Computed values

NiCo3Ag3Cu (P-4m2) / PET-OMat-S (machine-learned potential) / formation energy: 0.3 eV per atom
CdHfF₆ (#148) / DFT-PBEsol / atomic volume: 18 Å³ per atom
NaCdF₃ (#161) / DFT-HSE06 / atomic volume: 15 Å³ per atom
LiY₂Cu₂ (#127), at 2 gigapascals / DFT-r2SCAN (remark: doubtful) / density of states within about 0.2 eV of the Fermi energy: 0.786 states/eV per atom
ordered GaTe₀.₃₇₅Se₀.₆₂₅ (#156) / r²SCAN+D3(BJ) / cell length a: 3.877 angstrom / length of lattice vector c: 32.76 angstrom / D_calc: 5.202 g/cm^3 / mean distance to the closest neighbouring atom: 2.482 angstrom / minimum distance from Te to its nearest neighbors: 2.610 angstrom / d_max from Te to its first coordination shell: 2.612 angstrom
Ni5CuSb2 (R-3m) / DFT-r2SCAN / computed VBM–CBM gap: 0.0 eV
MgSc2Fe (P4/mmm) / DFT-r2SCAN / compression modulus: 71 GPa
C₆H₁₈BGaO (#14), at 2 gigapascals / rVV10 / computed minimum direct band gap: 5.495 eV
NiCu₆ (#69) / DFT-PBEsol / formation energy: 0.0 eV per atom
CrInTe₄ (#10) / DFT-PBEsol / atomic volume: 27 Å³ per atom
SnW₃Se₈ (#44) / r²SCAN+rVV10 / computed VBM–CBM gap: 0.0 eV
Nb₆Mo (#148) / vdW-DF-cx / density of states within about 0.2 eV of the Fermi energy: 1.211 states/eV per atom